Calculated properties

r2SCAN gives an unsupported (0001) film with a thickness of 0.72 nm, made of TaN (tantalum(III) nitride) (space group P-6m2) (5 atomic planes, Ta termination on each side, ordered Cl adsorption on the top surface at 6.7 atoms nm⁻²) a height of Cl above the film's highest atom of 1.80 Å, a shortest distance from adsorbed Cl to Ta of 2.50 Å and a shortest distance from adsorbed Cl to Cl of 2.94 Å.